Task: estimate the HSE06 result for Co on Ta's site in amorphous Ta2O5 (mean over sites) (remark: this method missed its lab check; a learned potential made the glass; only 3 of 6 sites gave a value).
Answer: vertical charge transition level above the VBM, charge -1 to 0 0.17 eV, unrelaxed charge transition level, energy below E_CBM, -1 → 0 in the -1 geometry 4.77 eV, vertical charge transition level above the VBM, charge -2 to -1 0.32 eV and unrelaxed charge transition level, energy below E_CBM, -2 → -1 in the -2 geometry 4.59 eV

Task: estimate the HSE06 result for electrons trapped by the film itself in a-Al₀.₂₅Hf₀.₁₂₅O₀.₆₂₅ (mean across sites) (remark: this method missed its lab check; a learned potential made the glass).
Answer: vertical charge transition level above the VBM, charge -1 to 0 3.67 eV, unrelaxed charge transition level, energy below E_CBM, -1 → 0 in the -1 geometry 2.06 eV, vertical charge transition level above the VBM, charge -2 to -1 3.56 eV and unrelaxed charge transition level, energy below E_CBM, -2 → -1 in the -2 geometry 2.17 eV

Task: estimate the HSE06 result for S at the N position in a-Al₀.₅N₀.₅ (mean across sites) (remark: this method missed its lab check in oxides; a learned potential made the glass; only 1 of 6 sites gave a value).
Answer: vertical charge transition level above the VBM, charge +2 to +1 0.82 eV and unrelaxed charge transition level, energy below E_CBM, +2 → +1 in the +2 geometry 2.65 eV

Q: What does HSE06 give for Bi at the Si position in a-Si₀.₃₃₃₃O₀.₆₆₆₇ (mean across sites) (remark: this method missed its lab check; a learned potential made the glass; HSE06 spreads holes too much in silica)?
A: The vertical charge transition level above the VBM, charge -1 to 0 is 1.72 eV, the unrelaxed charge transition level, energy below E_CBM, -1 → 0 in the -1 geometry is 5.76 eV, the vertical charge transition level above the VBM, charge -2 to -1 is 5.87 eV and the unrelaxed charge transition level, energy below E_CBM, -2 → -1 in the -2 geometry is 1.63 eV.